According to DFT-r2SCAN, BaLa4 in I4/mmm has a density of states within about 0.2 eV of the Fermi level of 1.495 states/eV per atom.
According to DFT-r2SCAN, the CrIrAl2(110) surface in Fm-3m (slab thickness = 4.2 Å) has a density of states within about 0.2 eV of the Fermi level of 0.521 states/eV per atom, a spin polarisation near the Fermi level of -9.74 % and a largest spin moment on one atom of 3.862 μB.